Simulation summary

Crystal & Space group & Method & Remark & Highest phonon wavenumber at q = 0 (without LO–TO splitting) [1/cm] \\
\hline
tetragonal AlO12Pb4RuTa2 & I4/mmm & MACE-MPA-0 (machine-learned potential) & without LO-TO splitting & 827 \\